{"formula": "V2Al", "sg": "Cmcm", "xc": "DFT-PBEsol", "volume [Å³/atom]": 13.6}